Formula, System, Functional, Remark, E_onset(with defect) − E_onset(without defect) for the same atom's O K-edge absorption [eV], O K-edge absorption centroid shift relative to the same atom without the defect [eV]
amorphous indium gallium zinc oxide with an atomic ratio of In:Ga:Zn = 1:1:2, "O atom (of a hydroxyl; neighbours Ga at 1.90 Å (which has 4 O), Zn at 2.07 Å (5 O); H at 0.978 Å; 0.98 Å from the defect) at interstitial H (charge +1; as a hydroxyl; nearest metals Ga at 2.4 Å, Zn at 2.6 Å, Zn at 2.8 Å, Ga at 2.8 Å and In at 3.0 Å)", LAK with a full core hole on r2SCAN geometries, such values missed their lab check; a learned potential made the glass, 2.32, 0.81
a-InGaZnO₄ (cooling rate 3 K/ps), "O atom (neighbours Ga at 1.81 Å (which has 4 O), Zn at 1.94 Å (5 O), Zn at 1.99 Å (3 O); 2.85 Å from the defect) at an O vacancy (charge 0; the missing O was bonded to 1 In, 1 Ga and 1 Zn; nearest metals In at 1.7 Å, Zn at 2.0 Å, Ga at 2.1 Å, Zn at 2.8 Å and Ga at 3.1 Å)", LAK with a full core hole on r2SCAN geometries, such values missed their lab check; a learned potential made the glass; it may ionize in a larger cell, -0.41, 0.17
amorphous In-Ga-Zn oxide (In:Ga:Zn = 1:2:1), "O atom (of a hydroxyl; neighbours Ga at 1.87 Å (which has 4 O), Zn at 2.02 Å (4 O); H at 0.970 Å; 0.97 Å from the defect) at interstitial H (charge +1; as a hydroxyl; nearest metals Ga at 2.5 Å, Zn at 2.5 Å, Zn at 2.6 Å, In at 2.8 Å and Ga at 3.0 Å)", LAK with a full core hole on r2SCAN geometries, such values missed their lab check; a learned potential made the glass, 1.81, 0.87
amorphous oxide of In and Ga in the atomic ratio 1:2, "O atom (neighbours Ga at 1.87 Å (which has 4 O), Ga at 1.89 Å (4 O), Ga at 1.93 Å (4 O); 1.67 Å from the defect) at an O vacancy (charge +2; the missing O was bonded to 1 In and 2 Ga; nearest metals Ga at 2.0 Å, Ga at 2.1 Å, In at 2.2 Å, Ga at 3.3 Å and Ga at 3.5 Å)", r2SCAN with a full core hole, such values missed their lab check; a learned potential made the glass, 0.17, -0.37
amorphous Ga-Zn oxide (Ga:Zn = 1:1), "O atom (neighbours Ga at 1.80 Å (which has 4 O), Zn at 1.91 Å (4 O), Zn at 1.91 Å (4 O); 3.32 Å from the defect) at an O vacancy (charge +2; the missing O was bonded to 1 Ga and 2 Zn; nearest metals Zn at 2.5 Å, Zn at 2.5 Å, Ga at 2.8 Å, Ga at 3.1 Å and Ga at 3.4 Å)", LAK with a full core hole on r2SCAN geometries, such values missed their lab check; a learned potential made the glass; includes a lasting rearrangement of the glass, -0.63, -0.02
amorphous oxide of Ga and Zn in the atomic ratio 1:5, "O atom (neighbours Zn at 1.97 Å (which has 3 O), Zn at 1.98 Å (4 O), Zn at 1.98 Å (3 O), Zn at 1.98 Å (4 O); 2.65 Å from the defect) at an O vacancy (charge 0; the missing O was bonded to 4 Zn; nearest metals Zn at 1.5 Å, Zn at 1.8 Å, Zn at 1.9 Å, Zn at 2.5 Å and Zn at 3.3 Å)", r2SCAN with half a core hole, such values missed their lab check; a learned potential made the glass, -0.30, -0.01
amorphous In-Zn oxide (In:Zn = 1:5), "O atom (neighbours In at 2.01 Å (which has 4 O), Zn at 2.01 Å (4 O), Zn at 2.12 Å (4 O), Zn at 2.27 Å (4 O); 2.29 Å from the defect) at an O vacancy (charge 0; the missing O was bonded to 1 In and 3 Zn; nearest metals Zn at 1.7 Å, Zn at 1.9 Å, Zn at 2.0 Å, In at 2.6 Å and Zn at 3.1 Å)", r2SCAN with a full core hole, such values missed their lab check; a learned potential made the glass; it may ionize in a larger cell, -0.72, -0.54
amorphous In-Zn oxide (In:Zn = 2:1), "O atom (neighbours In at 2.12 Å (which has 5 O), In at 2.18 Å (6 O), In at 2.22 Å (5 O), In at 2.23 Å (6 O); 2.38 Å from the defect) at an O vacancy (charge +2; the missing O was bonded to 3 In and 1 Zn; nearest metals Zn at 1.9 Å, In at 2.1 Å, In at 2.4 Å, In at 2.9 Å and In at 3.3 Å)", r2SCAN with a full core hole, such values missed their lab check; a learned potential made the glass; includes a lasting rearrangement of the glass, 0.38, -0.19
amorphous indium gallium zinc oxide with an atomic ratio of In:Ga:Zn = 1:3:2, "O atom (of a hydroxyl; neighbours In at 2.09 Å (which has 5 O), In at 2.16 Å (6 O); H at 0.986 Å; 0.99 Å from the defect) at interstitial H (charge +1; as a hydroxyl; nearest metals Ga at 2.4 Å, In at 2.5 Å, In at 2.5 Å, Zn at 2.7 Å and Ga at 2.9 Å)", LAK with a full core hole on r2SCAN geometries, such values missed their lab check; a learned potential made the glass, 2.60, 1.45
amorphous oxide of In and Ga in the atomic ratio 1:5, "O atom (neighbours Ga at 1.82 Å (which has 4 O), Ga at 1.88 Å (4 O), Ga at 2.04 Å (4 O); 2.3 Å from the defect) at an O vacancy (charge 0; the missing O was bonded to 3 Ga; nearest metals Ga at 1.5 Å, Ga at 1.6 Å, Ga at 2.2 Å, Ga at 3.5 Å and Ga at 3.9 Å)", r2SCAN with half a core hole, such values missed their lab check; a learned potential made the glass, -0.39, -0.43
amorphous indium gallium zinc oxide with an atomic ratio of In:Ga:Zn = 2:3:1, "O atom (of a hydroxyl; neighbours Ga at 1.88 Å (which has 4 O), Ga at 1.95 Å (5 O); H at 1.011 Å; 1.01 Å from the defect) at interstitial H (charge +1; as a hydroxyl; nearest metals Ga at 2.3 Å, Ga at 2.5 Å, Ga at 2.5 Å, Ga at 2.9 Å and Zn at 3.0 Å)", r2SCAN with half a core hole, such values missed their lab check; a learned potential made the glass; includes a lasting rearrangement of the glass, 2.13, 1.95
amorphous indium gallium zinc oxide with an atomic ratio of In:Ga:Zn = 3:2:1, "O atom (neighbours In at 2.01 Å (which has 5 O), In at 2.11 Å (5 O), In at 2.19 Å (5 O); 2.63 Å from the defect) at an O vacancy (charge +2; the missing O was bonded to 3 In and 1 Ga; nearest metals In at 2.3 Å, In at 2.4 Å, Ga at 2.4 Å, In at 2.5 Å and Ga at 3.7 Å)", LAK with a full core hole on r2SCAN geometries, such values missed their lab check; a learned potential made the glass, -1.49, -0.16